DFT results

According to r2SCAN+rVV10, Ni(NH3)4(SCN)2 [C2/m] has an effective mass of electrons along the crystallographic b axis of 4.5 m₀, an electron effective mass at 11° from [10−1] of 4.6 m₀ and an electron effective mass at 25° from [101] of 8.1 m₀. According to DFT-r2SCAN, Cu₂GaSe₂S [Cc, no. 9] has a G-modulus of 26.8 GPa, a Young modulus of 71.9 GPa, a Poisson ratio (ν) of 0.34, a volumetric mass density of 5.30 g cm⁻³, an inverse volume compressibility of 75.7 GPa and a universal anisotropy of 1.0. According to r2SCAN+rVV10, K₆YbI₈ [Fm-3m, no. 225] has a volume of 44.8 A^3/atom. According to r2SCAN+rVV10 shifted to the HSE06 gap, ordered SnSe₀.₅S₁.₅ [Pmn2₁, no. 31] has a real part of the refractive index for E ∥ a at 589 nm of 3.08, a refractive index n along [010] at λ = 589 nm of 3.04 and a refractive index at 589 nm for light polarized along c of 2.95. At the r2SCAN+rVV10 level, LiLaIn₂Cl₆ [C2/m, no. 12] shows an absolute value of eQV_zz/h at the lanthanum nucleus of 32.9 MHz, a maximum lanthanum nuclear quadrupole resonance (NQR) frequency of 6.52 MHz, a V_zz(In) of -1.92 ×10²¹ V/m², an In-site field-gradient asymmetry parameter of 0.79, an absolute value of eQV_zz/h at the indium nucleus of 35.8 MHz and a maximum indium nuclear quadrupole resonance (NQR) frequency of 5.66 MHz. At the DFT-HSE06 level, Sr₄SnTe₅ [I4, no. 79] shows a calculated direct band gap of 2.22 eV, a calculated band gap including spin-orbit coupling of 2.10 eV and a calculated SOC-corrected minimum direct gap of 2.15 eV. At the DFT-r2SCAN level, Zr5PdBi3 [P63/mcm] shows an interband ε_2 averaged over 800–2500 nm of 35. At the DFT-r2SCAN level, ZrGe [Fm-3m, no. 225] shows a perceptual lightness L* of 76, a CIELAB a* of 2, a CIELAB b* of 4 and a C* value in CIELAB color space of 4.